First-principles data

r²SCAN with semicore states run on amorphous In-Ga-Zn-O (In:Ga:Zn = 1:2:1), 18 In atoms, defect-free, melt-quenched sample 8 (remark: such values missed their lab check, which had only other elements; a learned potential made the glass) finished: absolute indium-115 quadrupolar coupling C_Q averaged over all indium atoms = 237 MHz, ¹¹⁵In QCC C_Q (mean magnitude over the 7 atoms with an oxygen coordination number of 5) = 287 MHz, ¹¹⁵In QCC C_Q (mean magnitude over the 11 atoms with an oxygen coordination number of 6) = 204 MHz
r²SCAN with semicore states run on amorphous In-Zn oxide (In:Zn = 1:3), 18 In atoms, defect-free, quenched sample 7 (remark: such values missed their lab check, which had only other elements; a learned potential made the glass) finished: absolute indium-115 quadrupolar coupling C_Q averaged over all indium atoms = 202 MHz, ¹¹⁵In QCC C_Q (mean magnitude over the 10 atoms with an oxygen coordination number of 5) = 208 MHz, ¹¹⁵In QCC C_Q (mean magnitude over the 7 atoms with an oxygen coordination number of 6) = 193 MHz
r²SCAN with semicore states run on indium gallium oxide (amorphous, 1 In per 2 Ga), 24 In atoms, defect-free, melt-quenched sample 4 (remark: such values missed their lab check, which had only other elements; a learned potential made the glass) finished: absolute indium-115 quadrupolar coupling C_Q averaged over all indium atoms = 224 MHz, ¹¹⁵In QCC C_Q (mean magnitude over the 10 atoms with an oxygen coordination number of 5) = 234 MHz, ¹¹⁵In QCC C_Q (mean magnitude over the 13 atoms with an oxygen coordination number of 6) = 216 MHz
LAK on r²SCAN geometries run on amorphous In-Ga-Zn-O (In:Ga:Zn = 2:1:2), 28 In atoms, defect-free, melt-quenched sample 7 (remark: such values missed their lab check, which had only other elements; a learned potential made the glass) finished: absolute indium-115 quadrupolar coupling C_Q averaged over all indium atoms = 209 MHz, ¹¹⁵In QCC C_Q (mean magnitude over the 3 atoms with an oxygen coordination number of 4) = 240 MHz, ¹¹⁵In QCC C_Q (mean magnitude over the 9 atoms with an oxygen coordination number of 5) = 227 MHz, ¹¹⁵In QCC C_Q (mean magnitude over the 16 atoms with an oxygen coordination number of 6) = 192 MHz
LAK on r²SCAN geometries run on indium gallium oxide (amorphous, 1 In per 1 Ga), 36 In atoms, defect-free, melt-quenched sample 5 (remark: such values missed their lab check, which had only other elements; a learned potential made the glass) finished: absolute indium-115 quadrupolar coupling C_Q averaged over all indium atoms = 192 MHz, ¹¹⁵In QCC C_Q (mean magnitude over the 20 atoms with an oxygen coordination number of 5) = 191 MHz, ¹¹⁵In QCC C_Q (mean magnitude over the 15 atoms with an oxygen coordination number of 6) = 190 MHz